Calculated properties

At the r²SCAN level, TcC in the tungsten carbide structure shows a formation energy from the elements of 0.1 eV atom⁻¹.

According to r²SCAN+rVV10, Ga$_2$MgGeN$_4$ in #36 has a formation energy from the elements of -0.7 eV atom⁻¹.

According to r²SCAN, RuV$_2$Si in #40 has a formation energy from the elements of -0.6 eV atom⁻¹.

According to r²SCAN, Nb$_3$B$_2$ in #127 has a formation energy from the elements of -0.7 eV atom⁻¹.

At the PBEsol level, V$_2$B$_2$C in #166 shows a formation energy from the elements of -0.7 eV atom⁻¹.

At the r²SCAN+rVV10 level, InMg$_2$AgSe$_4$ in #8 shows a formation energy from the elements of -0.9 eV atom⁻¹.

According to r²SCAN, HgBa$_2$Si in #225 has a formation energy from the elements of -0.5 eV atom⁻¹.

At the r²SCAN level, Al2GeO5 in C2/c shows a formation energy from the elements of -2.7 eV atom⁻¹.

At the r²SCAN+rVV10 level, nitrosonium hexafluorophosphate in #146 shows a formation energy from the elements of -2.1 eV atom⁻¹.

At the r²SCAN level, HgOs$_5$Ti$_6$ in #123 shows a formation energy from the elements of -0.7 eV atom⁻¹.

At the r²SCAN level, Sc4Se3S in P-3m1 shows a formation energy from the elements of -1.9 eV atom⁻¹.

At the r²SCAN level, Bi3Mg2Sb3O14 in P1 shows a formation energy from the elements of -1.8 eV atom⁻¹.

At the r²SCAN+rVV10 level, K2Zn3Te4 in Ibam shows a formation energy from the elements of -0.8 eV atom⁻¹.

At the r²SCAN level, sodium niobate (phase Q) shows a formation energy from the elements of -2.7 eV atom⁻¹. Measurements on NaNbO3 (Pbcm) find a formation enthalpy of -1315.9 kJ/mol (298 K).

According to r²SCAN, SnRbGe$_2$As$_3$ in #62 has a formation energy from the elements of -0.3 eV atom⁻¹.

According to r²SCAN, RbV3Mo2O14 in Cm has a formation energy from the elements of -2.3 eV atom⁻¹.

At the r²SCAN level, VHf$_5$C$_6$ in #12 shows a formation energy from the elements of -0.9 eV atom⁻¹.

According to r²SCAN+rVV10, W$_2$TaHg$_3$S$_6$ in #189 has a formation energy from the elements of -0.8 eV atom⁻¹.

At the r²SCAN level, Mo$_3$InTe$_3$ in #176 shows a formation energy from the elements of -0.3 eV atom⁻¹.

At the r²SCAN level, LaPaO4 in R-3m shows a formation energy from the elements of -4.0 eV atom⁻¹.

At the r²SCAN level, YB3C3 in Pmma shows a formation energy from the elements of -0.3 eV atom⁻¹.

At the r²SCAN level, PZT 50/50 in #107 shows a formation energy from the elements of -2.6 eV atom⁻¹.

According to PBEsol, ScO in P63/mmc has a formation energy from the elements of -3.1 eV atom⁻¹.

At the HSE06 level, InPaO4 in P4/mmm shows a formation energy from the elements of -2.8 eV atom⁻¹.